crystal; space group; case; functional; result
TiF2Cl2; Cmmm; +0.5% biaxial strain in the (010) plane; r2SCAN+D3(BJ); "longest Ti–X distance (X = first-shell neighbor) 1.952 Å; strain along the (010) plane normal -0.101 %"
TiNbN2; C2/m; -1% biaxial strain in the (001) plane; GGA-PBEsol; "longest Ti–X distance (X = first-shell neighbor) 2.135 Å; strain along the (001) plane normal 0.901 %"
FeB-type titanium monoboride; -; +2% biaxial strain in the (100) plane; GGA-PBE; "longest Ti–X distance (X = first-shell neighbor) 2.617 Å; strain along the (100) plane normal -0.919 %"
NbO8Ti3; C2/m; -3% biaxial strain in the (001) plane; GGA-PBEsol; "longest Ti–X distance (X = first-shell neighbor) 1.995 Å; strain along the (001) plane normal 3.652 %"